First-principles data

Calculations on an arsenic atom occupying a sulfur lattice site in SrCuSF (space group P4/nmm) (site fraction 1/8) with r²SCAN yield a cell length a of 3.947 Å, a unit-cell edge length c of 8.726 Å, a mean distance between the dopant and its 4 nearest neighbours of 2.406 Å and a per-atom volume change ΔV/V_0 of 1.356 %.

With r²SCAN, we obtain for InGa2Sc3N6 (space group Amm2) a cell length a of 4.567 Å, a b of 3.593 Å, a unit-cell edge length c of 18.84 Å, a ρ of 5.083 g/cm³, an avg. NN distance r_NN of 2.052 Å and an average distance from Sc to its 5 nearest neighbors of 2.165 Å.

With r²SCAN, we obtain for the (100) facet of LiCdPSe4 (space group I-4) (12.4 Å thick film) an EA of 3.87 eV.

Calculations on the neutral titanium vacancy in Ti2TaMo6 (space group C2/m) (pure-element reservoirs, 27-atom supercell) with PET-OMat-S (machine-learned potential) yield an E_form of 3.01 eV.

Calculations on the (100) facet of In4AlAs5 (space group I-4) (9.5 Å thick film) with BEEF-vdW yield an EA of 3.96 eV.

Calculations on the (010) facet of η-AuSn4 (space group Ccce) (17.6 Å thick film) with DFT-LDA (remark: doubtful) yield a density of states N(E) averaged over approximately E_F ± 0.2 eV of 0.527 states/eV per atom.

Calculations on Cd4ZnSeTe4 (space group I-4m2) with PET-MAD-S 1.6+D3(BJ) (machine-learned potential) (remark: without LO-TO splitting) yield a top zone-centre optical mode of 188 cm⁻¹.

With PBEsol+SOC, we obtain for the (100) surface of Rb2CrCl4 (space group I4/mmm) (5.0 Å film) a net magnetization of 0.57 Bohr magnetons per atom.

With GGA-PBEsol, we obtain for a lutetium atom occupying an yttrium lattice site in Y2CoS2Te2O14 (space group P-1) (site fraction 1/4) an energy of substitution of 0.37 eV.

With r²SCAN+rVV10, we obtain for the neutral silicon vacancy in CaYPd5Si2 (space group P4/mmm) (36 atoms per supercell) a density of states N(E) averaged over approximately E_F ± 0.4 eV of 0.430 states/eV per atom.

Calculations on PdNb2Se6 (space group C2/m) with r²SCAN+rVV10 yield an enthalpy of formation of -0.81 eV/atom.

Calculations on a neutral native aluminum interstitial in In5Al3Sb8 (space group Cm) (pure-element reservoirs, 48-atom supercell) with GGA-PBEsol yield an E_form of 1.72 eV.

Calculations on a zirconium atom occupying a tungsten lattice site in TaWGeSi3 (space group P4mm) (site fraction 1/4) with WC (remark: doubtful: it includes the strain energy of another functional's geometry) yield an energy of substitution of -0.49 eV.

Calculations on an arsenic atom occupying a germanium lattice site (site 3 of 3) in triclinic CaGe2O5 (site fraction 1/8) with r²SCAN yield a total spin magnetic moment of the cell of 1 μ_B and a maximum spin magnetic moment on a single atom of 0.264 μ_B.

Calculations on Sr3GeO (space group Pnma) with rMS-RPBEl yield a calculated width of the largest electronic gap close to E_F of 0.532 eV and a calculated energy gap between occupied and unoccupied states of 0.532 eV.

With AM05, we obtain for the (100) facet of Nb3Al2 (space group P4/mbm) (10.4 Å thick film) a work function of 3.79 eV.